DFT results

With r2SCAN on HSE06 geometries, we obtain for a zinc–zirconium defect pair (ZnAl–ZrAl) in wurtzite AlN (space group P6₃mc) (charge +1, spin 1/2, about Cs symmetry, nucleus: Al with 4 N at 1.87 to 1.90 Å, 1.9 Å from the atom with the most spin) (remark: the isotropic part lacks core polarization) an isotropic ²⁷Al hyperfine coupling a of -21.8 MHz and an axial ²⁷Al hyperfine coupling b (A∥ = a + 2b) of 0.78 MHz. Calculations on a cobalt-for-aluminum substitution (CoAl) in corundum (Al₂O₃) (charge -2, spin 1, about C3 symmetry, nucleus: Al with 6 O at 1.78 to 2.00 Å, 3.56 Å from the atom with the most spin, mean of 3 alike) with DD-PBE0 on HSE06 geometries (remark: the isotropic part lacks core polarization) yield an isotropic ²⁷Al hyperfine coupling a of 0.64 MHz and an axial ²⁷Al hyperfine coupling b (A∥ = a + 2b) of 0.42 MHz.